Computed values

formula, functional, E_f [eV per atom]
gamma-MoNi₃, optPBE-vdW, -0.1